{"formula": "TaSe2", "sg": "P42/mnm", "xc": "DFT-HSE06", "calculated energy gap [eV]": 0.00, "observed": "TaSe2 (2H, P63/mmc): band gap = 0 eV (a metal, no gap)"}
{"formula": "AlSiSb", "sg": "P3m1, no. 156", "case": "under biaxial strain of +3% in the (11-20) plane", "xc": "DFT-r2SCAN", "lattice strain perpendicular to the (11-20) planes [%]": -1.454}
{"formula": "La-Pt-In-Ga compound LaPtIn4Ga2", "sg": "P4/mmm, no. 123", "xc": "DFT (LDA)", "density of states within about 0.2 eV of the Fermi energy [states/eV per atom]": 0.312}
{"formula": "Fr-Cu-Ag-Bi compound Fr3CuAg2Bi2", "sg": "C2/m, no. 12", "xc": "rev-vdW-DF2", "calculated E_g (direct) [eV]": 1.198}